Calculated properties

At the r2SCAN shifted to the HSE06 gap level, K3Na2RhF9 (C2/m) shows a computed onset above band gap of 0.00 eV, an onset of direct absorption at 10 per μm of 5.09 eV, a direct absorption at 589 nm of 0.65 per μm and an efficiency of an ideal solar cell 0.5 μm thick by direct absorption of 17.5 %.

According to r2SCAN shifted to the HSE06 gap, calcium manganese nitride (Ca3Mn2N4) (#52) has a computed onset above band gap of 0.05 eV, an onset of direct absorption at 10 per μm of 1.67 eV, a direct absorption at 589 nm of 23 per μm and an efficiency of an ideal solar cell 0.5 μm thick by direct absorption of 31.1 %.

At the r2SCAN+rVV10 shifted to the HSE06 gap level, SiP (#160) shows a computed onset above band gap of 1.81 eV, an onset of direct absorption at 10 per μm of 2.96 eV, a direct absorption at 589 nm of 0.00 per μm and an efficiency of an ideal solar cell 0.5 μm thick by direct absorption of 2.0 %.

At the r2SCAN+rVV10 shifted to the HSE06 gap level, Ba2MgUS6 (P21/c) shows a computed onset above band gap of 0.45 eV, an onset of direct absorption at 10 per μm of 2.59 eV, a direct absorption at 589 nm of 0.00 per μm and an efficiency of an ideal solar cell 0.5 μm thick by direct absorption of 13.0 %.

According to r2SCAN+U shifted to the HSE06 gap, calcium manganese plutonium oxide (Ca2MnPuO6) (#148) has a computed onset above band gap of 0.00 eV, an onset of direct absorption at 10 per μm of 2.40 eV, a direct absorption at 589 nm of 0.00 per μm and an efficiency of an ideal solar cell 0.5 μm thick by direct absorption of 15.0 %.

At the r2SCAN+U shifted to the HSE06 gap level, lanthanum cerium uranium oxide (LaCe2UO8) (#47) shows a computed onset above band gap of 0.13 eV, an onset of direct absorption at 10 per μm of 2.49 eV, a direct absorption at 589 nm of 0.00 per μm and an efficiency of an ideal solar cell 0.5 μm thick by direct absorption of 11.4 %.

At the r2SCAN shifted to the HSE06 gap+SOC level, CuAlAt4 (I-4) shows a computed onset above band gap of 0.07 eV, an onset of direct absorption at 10 per μm of 2.92 eV, a direct absorption at 589 nm of 2.4 per μm and an efficiency of an ideal solar cell 0.5 μm thick by direct absorption of 21.8 %.

At the r2SCAN+rVV10 shifted to the HSE06 gap level, scandium thorium iodide (ScThI6) (#162) shows a computed onset above band gap of 0.06 eV, an onset of direct absorption at 10 per μm of 1.50 eV, a direct absorption at 589 nm of 1.6 per μm and an efficiency of an ideal solar cell 0.5 μm thick by direct absorption of 21.3 %.

At the r2SCAN+U shifted to the HSE06 gap level, strontium iron molybdenum oxide (Sr4Fe3MoO12) (#123) shows a computed onset above band gap of 0.24 eV, an onset of direct absorption at 10 per μm of 1.55 eV, a direct absorption at 589 nm of 15 per μm and an efficiency of an ideal solar cell 0.5 μm thick by direct absorption of 24.5 %.

According to r2SCAN+rVV10 shifted to the HSE06 gap, barium thulium telluride (BaTm2Te4) (#62) (remark: 4f levels left out) has a computed onset above band gap of 0.83 eV, an onset of direct absorption at 10 per μm of 2.78 eV, a direct absorption at 589 nm of 0.80 per μm and an efficiency of an ideal solar cell 0.5 μm thick by direct absorption of 13.0 %.

At the r2SCAN+rVV10 shifted to the HSE06 gap level, barium zinc hafnium sulfide (Ba2ZnHfS5) (#36) shows a computed onset above band gap of 0.49 eV, an onset of direct absorption at 10 per μm of 3.72 eV, a direct absorption at 589 nm of 0.31 per μm and an efficiency of an ideal solar cell 0.5 μm thick by direct absorption of 10.8 %.

At the r2SCAN+rVV10 shifted to the HSE06 gap level, protactinium tin sulfide (Pa2SnS6) (#15) shows a computed onset above band gap of 0.09 eV, an onset of direct absorption at 10 per μm of 2.47 eV, a direct absorption at 589 nm of 0.00 per μm and an efficiency of an ideal solar cell 0.5 μm thick by direct absorption of 16.2 %.

According to r2SCAN+rVV10 shifted to the HSE06 gap, rubidium bismuth uranium telluride (Rb3Bi3UTe8) (#166) has a computed onset above band gap of 0.73 eV, an onset of direct absorption at 10 per μm of 3.20 eV, a direct absorption at 589 nm of 0.32 per μm and an efficiency of an ideal solar cell 0.5 μm thick by direct absorption of 8.5 %.

According to r2SCAN+rVV10 shifted to the HSE06 gap, sodium lanthanum neptunium selenide (Na4LaNp3Se8) (#166) has a computed onset above band gap of 0.19 eV, an onset of direct absorption at 10 per μm of 2.25 eV, a direct absorption at 589 nm of 7.0 per μm and an efficiency of an ideal solar cell 0.5 μm thick by direct absorption of 24.5 %.

According to r2SCAN+rVV10 shifted to the HSE06 gap, magnesium uranium iodide (MgUI6) (#162) has a computed onset above band gap of 0.24 eV, an onset of direct absorption at 10 per μm of 3.77 eV, a direct absorption at 589 nm of 0.00 per μm and an efficiency of an ideal solar cell 0.5 μm thick by direct absorption of 6.6 %.

At the r2SCAN+rVV10 shifted to the HSE06 gap level, barium promethium indium sulfide (Ba2PmInS5) (#36) (remark: 4f levels left out) shows a computed onset above band gap of 0.13 eV, an onset of direct absorption at 10 per μm of 3.73 eV, a direct absorption at 589 nm of 0.00 per μm and an efficiency of an ideal solar cell 0.5 μm thick by direct absorption of 8.3 %.